{"compound": "MoP2", "space_group": "Cmc21", "system": "(010) surface, 5.6 Å film", "method": "PBEsol", "density of states within about 0.2 eV of the Fermi level [states/eV per atom]": 0.599}
{"compound": "PtMoS3Se", "space_group": "#6", "system": "isolated sheet, number of layers: 2", "method": "optB88-vdW", "remark": "doubtful", "electron affinity [eV]": 5.57}
{"compound": "L10 iron platinum(110) surface", "system": "3.8 Å thick", "method": "WC", "remark": "doubtful: it includes the strain energy of another functional's geometry", "surface energy [J/m2]": 2.42}
{"compound": "ZrCuSiAs", "space_group": "P4/nmm", "method": "LDA", "density of states within about 0.4 eV of the Fermi level [states/eV per atom]": 0.202}
{"compound": "chalcopyrite CuAlS2", "space_group": "I-42d", "method": "PBE+D3", "calculated band gap [eV]": 1.59, "experiment": "band gap = 3.45 eV"}
{"compound": "AlLiSiGeO6", "space_group": "#5", "method": "PBE+D3(BJ)", "mean electron effective mass [m_e]": 0.47}
{"compound": "Ga5P2As3", "space_group": "Imm2", "system": "(100) surface, 5.9 Å film", "method": "PBEsol+D3", "remark": "doubtful: it includes the strain energy of another functional's geometry", "surface energy [J/m2]": 0.98}
{"compound": "fluorite-type lead difluoride(111) surface", "system": "3.5 Å thick", "method": "HSE06", "calculated smallest direct gap [eV]": 5.715, "experiment": "bulk PbF2 (CaF2 type, Fm-3m): band gap = 5.0 eV (approximate)"}
{"compound": "HgSe", "system": "(110) film, about 9 Å thick, with Te for the outermost Se", "method": "HSE06", "ionization energy [eV]": 5.23}
{"compound": "PdNi3Si4", "space_group": "P21/m", "system": "(010) surface, 3.4 Å film", "method": "PBE", "mean distance to the nearest neighbour [Å]": 2.217, "distance between the film's outermost nuclei [Å]": 1.976, "shortest distance between two atoms [Å]": 2.192}
{"compound": "titanium orthosilicate(100) surface", "space_group": "#31", "system": "8.4 Å thick", "method": "LDA", "ionization energy [eV]": 6.54}
{"compound": "boron antimonide", "system": "isolated sheet", "method": "HSEsol", "electron affinity [eV]": 4.20}